First-principles data

InCu<sub>2</sub>Sb (R-3m) was studied in r²SCAN, where its formation energy equals 0.20 eV atom⁻¹.
Within DFT-LDA, Ge<sub>4</sub>Sn<sub>2</sub>S<sub>4</sub>TeSe (Cm) (remark: doubtful: it includes the strain energy of another functional's geometry) is found to have a formation energy of -0.33 eV atom⁻¹.
Within HSE, Li2BaI4 (C2/m) is found to have a formation energy of -1.69 eV atom⁻¹.
Within r²SCAN, Sr<sub>2</sub>CoAuC (P4/mmm) is found to have a formation energy of -0.22 eV atom⁻¹.
Na<sub>3</sub>TlI<sub>4</sub> (Cmmm) was studied in GGA-PBEsol, where its formation energy equals -1.24 eV atom⁻¹.
Within OFR2, TaIrTiAl (F-43m) (remark: not the ground state) is found to have a formation energy of -0.51 eV atom⁻¹.
Zn<sub>2</sub>OS (I-42d) was studied in AM05 (remark: doubtful: it includes the strain energy of another functional's geometry), where its formation energy equals -1.00 eV atom⁻¹.
In<sub>2</sub>Ga<sub>2</sub>AsSb<sub>3</sub> (Pm) was studied in GGA-PBEsol, where its formation energy equals -0.09 eV atom⁻¹.
Within r²SCAN, Pb<sub>3</sub>SeTe<sub>2</sub> (Immm) is found to have a formation energy of -0.55 eV atom⁻¹.
Cs<sub>3</sub>PO<sub>2</sub>S<sub>2</sub> (Imm2) was studied in GGA-PBEsol, where its formation energy equals -1.62 eV atom⁻¹.
Within r²SCAN, In3Ga4P4As3 (R3m) is found to have a formation energy of -0.41 eV atom⁻¹.
Within GGA-PBEsol, Ti<sub>5</sub>VC<sub>6</sub> (P-3m1) is found to have a formation energy of -0.87 eV atom⁻¹.
Within r2SCAN+rVV10, Hf<sub>2</sub>RuN<sub>3</sub> (Immm) is found to have a formation energy of -1.27 eV atom⁻¹.
Cu<sub>3</sub>Zn (P4/mmm) was studied in SOGGA11, where its formation energy equals -0.03 eV atom⁻¹. Experiment gives Cu3Zn (phase not stated) a formation enthalpy of -30.1 kJ/mol (298 K).
Within r²SCAN, MgCdZn<sub>3</sub>O<sub>5</sub> (R3m) is found to have a formation energy of -1.75 eV atom⁻¹.
AuSn2Sb (R3m) was studied in GGA-PBEsol, where its formation energy equals -0.05 eV atom⁻¹.
CuIn<sub>2</sub>SnBi (P3m1) was studied in MACE-MPA-0 (machine-learned potential), where its formation energy equals 0.08 eV atom⁻¹.
NiCuGaAl (F-43m) was studied in RPA@r2SCAN, where its formation energy equals -0.32 eV atom⁻¹.
Within BEEF-vdW, CsAcSeTe (R3m) is found to have a formation energy of -1.69 eV atom⁻¹.
rock-salt cadmium monoxide was studied in HSE (remark: doubtful: it includes the strain energy of another functional's geometry), where its formation energy equals -1.05 eV atom⁻¹. Experimentally, it has a formation enthalpy of -61.7 kcal/mol, or -1.34 eV/atom (monteponite, 298 K).
Within rVV10, Sc2H2FBr3 (P3m1) is found to have a formation energy of -1.80 eV atom⁻¹.
Mn2FeSi (F-43m) was studied in RPA@PBEsol (remark: not the ground state; doubtful: it includes the strain energy of another functional's geometry), where its formation energy equals -0.29 eV atom⁻¹.
SrAu<sub>2</sub>PdGe (Imm2) was studied in HSE, where its formation energy equals -0.58 eV atom⁻¹.
Within MACE-MPA-0 (machine-learned potential), AuCu2PSe4 (I-42m) is found to have a formation energy of -0.10 eV atom⁻¹.